First-principles data

Compound  Space group  Case  Method  Remark  Result
orthorhombic Y3AlO6  Cmc2_1, #36  -  a search for surface states (r2SCAN)  -  calculated intrusion of empty surface bands into the bulk gap 1.00 eV; calculated band gap narrowing due to occupied surface states 0.10 eV; calculated combined extension of occupied and unoccupied surface states into the gap 1.10 eV
cubic Ti6AlSb  Pm-3, #200  (201) surface plane  DFT (PBEsol)  -  workfunction 4.01 eV
orthorhombic AsPO4  Pnma, #62  -  r2SCAN+D4  -  formation energy -1.91 eV atom⁻¹
orthorhombic Ho3ZrN4  Cmmm, #65  -  r2SCAN meta-GGA  4f moments left out  magnetic moment per atom 0.00 μB/atom